Conduction electrons in theta-tantalum nitride was studied in r²SCAN + SOC (remark: The undoped crystal's own electrons and holes change the coefficient by 10 μV/K or more up to 10²⁰ per cm³ at 300 K, up to 10²⁰ at 600 K and up to 10²¹ at 900 K, and the second set's often at heavier doping and lower temperature too. Those values, of which some even have their sign reversed, hang on the overlap, and on giving electrons and holes the same relaxation time. r2SCAN can close a real gap. HSE06 gives these bands no gap), where its Seebeck coefficient at 600 K (doping 1e+18 per cm³) equals 37 μV/K, its Seebeck coefficient at 600 K (doping 1e+19 per cm³) equals 32 μV/K, its Seebeck coefficient at 600 K (doping 1e+20 per cm³) equals -22 μV/K and its Seebeck coefficient at 600 K (doping 1e+21 per cm³) equals -69 μV/K. Electrons in YScW2N6 [C2/c] was studied in HSE06 + SOC, where its Seebeck coefficient at 600 K (doping 1e+18 per cm³) equals -668 μV/K, its Seebeck coefficient at 600 K (doping 1e+19 per cm³) equals -470 μV/K, its Seebeck coefficient at 600 K (doping 1e+20 per cm³) equals -275 μV/K and its Seebeck coefficient at 600 K (doping 1e+21 per cm³) equals -104 μV/K. Within r²SCAN + SOC, holes in Ag$_{2}$GeS$_{3}$ [Cmc2$_{1}$, orthorhombic] (remark: The undoped crystal's own electrons and holes change the coefficient by 10 μV/K or more up to 10¹⁸ per cm³ at 900 K, and the second set's often at heavier doping and lower temperature too. Those values hang on the gap, and on giving electrons and holes the same relaxation time. r2SCAN usually makes a gap too narrow. HSE06 gives these bands a gap of 1.62 eV) is found to have a Seebeck coefficient at 600 K (doping 1e+18 per cm³) of 651 μV/K, a Seebeck coefficient at 600 K (doping 1e+19 per cm³) of 453 μV/K, a Seebeck coefficient at 600 K (doping 1e+20 per cm³) of 260 μV/K and a Seebeck coefficient at 600 K (doping 1e+21 per cm³) of 109 μV/K. Within HSE06 + SOC, conduction electrons in NbSbO$_{4}$ [Pna2$_{1}$, orthorhombic] is found to have a Seebeck coefficient at 600 K (doping 1e+18 per cm³) of -800 μV/K, a Seebeck coefficient at 600 K (doping 1e+19 per cm³) of -601 μV/K, a Seebeck coefficient at 600 K (doping 1e+20 per cm³) of -403 μV/K and a Seebeck coefficient at 600 K (doping 1e+21 per cm³) of -207 μV/K. Within HSE06 + SOC, conduction electrons in BeCdSn$_{2}$As$_{4}$ [I-4, tetragonal] is found to have a Seebeck coefficient at 600 K (doping 1e+18 per cm³) of -348 μV/K, a Seebeck coefficient at 600 K (doping 1e+19 per cm³) of -204 μV/K and a Seebeck coefficient at 600 K (doping 1e+20 per cm³) of -108 μV/K. Holes in HgZnSe$_{2}$ [I-42d, tetragonal] was studied in HSE06 + SOC, where its Seebeck coefficient at 600 K (doping 1e+18 per cm³) equals 587 μV/K, its Seebeck coefficient at 600 K (doping 1e+19 per cm³) equals 390 μV/K, its Seebeck coefficient at 600 K (doping 1e+20 per cm³) equals 206 μV/K and its Seebeck coefficient at 600 K (doping 1e+21 per cm³) equals 85 μV/K. Electrons in MgZn7Se8 [F-43m] was studied in HSE06 + SOC, where its Seebeck coefficient at 600 K (doping 1e+18 per cm³) equals -336 μV/K, its Seebeck coefficient at 600 K (doping 1e+19 per cm³) equals -155 μV/K and its Seebeck coefficient at 600 K (doping 1e+20 per cm³) equals -46 μV/K. Electrons in RbBrO3 [R3m] was studied in HSE06 + SOC, where its Seebeck coefficient at 600 K (doping 1e+18 per cm³) equals -579 μV/K, its Seebeck coefficient at 600 K (doping 1e+19 per cm³) equals -383 μV/K, its Seebeck coefficient at 600 K (doping 1e+20 per cm³) equals -205 μV/K and its Seebeck coefficient at 600 K (doping 1e+21 per cm³) equals -89 μV/K. Within r²SCAN + SOC, electrons in CuMg2AlSe4 [I-42m] is found to have a Seebeck coefficient at 600 K (doping 1e+18 per cm³) of -370 μV/K, a Seebeck coefficient at 600 K (doping 1e+19 per cm³) of -184 μV/K and a Seebeck coefficient at 600 K (doping 1e+20 per cm³) of -59 μV/K. Within r²SCAN + SOC, conduction electrons in CaAuP [P6$_{3}$/mmc, hexagonal] (remark: The undoped crystal's own electrons and holes change the coefficient by 10 μV/K or more up to 10²⁰ per cm³ at 300 K, up to 10²¹ at 600 K and up to 10²¹ at 900 K, and the second set's often at heavier doping and lower temperature too. Those values hang on the overlap, and on giving electrons and holes the same relaxation time. r2SCAN can close a real gap) is found to have a Seebeck coefficient at 600 K (doping 1e+18 per cm³) of -28 μV/K, a Seebeck coefficient at 600 K (doping 1e+19 per cm³) of -30 μV/K, a Seebeck coefficient at 600 K (doping 1e+20 per cm³) of -48 μV/K and a Seebeck coefficient at 600 K (doping 1e+21 per cm³) of -98 μV/K. Holes in norsethite barium magnesium carbonate [R-3c, rhombohedral] was studied in r²SCAN + SOC, where its Seebeck coefficient at 600 K (doping 1e+18 per cm³) equals 721 μV/K, its Seebeck coefficient at 600 K (doping 1e+19 per cm³) equals 523 μV/K, its Seebeck coefficient at 600 K (doping 1e+20 per cm³) equals 327 μV/K and its Seebeck coefficient at 600 K (doping 1e+21 per cm³) equals 147 μV/K. Within r²SCAN + SOC, conduction electrons in barium magnesium pyrophosphate (BaMgP$_{2}$O$_{7}$) [P2$_{1}$/c, monoclinic] is found to have a Seebeck coefficient at 600 K (doping 1e+18 per cm³) of -500 μV/K, a Seebeck coefficient at 600 K (doping 1e+19 per cm³) of -304 μV/K and a Seebeck coefficient at 600 K (doping 1e+20 per cm³) of -130 μV/K. Within HSE06 + SOC, electrons in AgCuZnSnTe4 [I-4] is found to have a Seebeck coefficient at 600 K (doping 1e+18 per cm³) of -204 μV/K, a Seebeck coefficient at 600 K (doping 1e+19 per cm³) of -255 μV/K and a Seebeck coefficient at 600 K (doping 1e+20 per cm³) of -112 μV/K. Conduction electrons in yttrium scandate (YScO$_{3}$) [Imma, orthorhombic] was studied in r²SCAN + SOC, where its Seebeck coefficient at 600 K (doping 1e+18 per cm³) equals -563 μV/K, its Seebeck coefficient at 600 K (doping 1e+19 per cm³) equals -367 μV/K, its Seebeck coefficient at 600 K (doping 1e+20 per cm³) equals -186 μV/K and its Seebeck coefficient at 600 K (doping 1e+21 per cm³) equals -90 μV/K. Within HSE06 + SOC, holes in RbBiSiS$_{4}$ [P2$_{1}$/c, monoclinic] is found to have a Seebeck coefficient at 600 K (doping 1e+18 per cm³) of 738 μV/K, a Seebeck coefficient at 600 K (doping 1e+19 per cm³) of 540 μV/K, a Seebeck coefficient at 600 K (doping 1e+20 per cm³) of 342 μV/K and a Seebeck coefficient at 600 K (doping 1e+21 per cm³) of 147 μV/K. Within HSE06 + SOC, holes in Mg$_{3}$Se$_{2}$S [Immm, orthorhombic] is found to have a Seebeck coefficient at 600 K (doping 1e+18 per cm³) of 659 μV/K, a Seebeck coefficient at 600 K (doping 1e+19 per cm³) of 461 μV/K, a Seebeck coefficient at 600 K (doping 1e+20 per cm³) of 269 μV/K and a Seebeck coefficient at 600 K (doping 1e+21 per cm³) of 109 μV/K.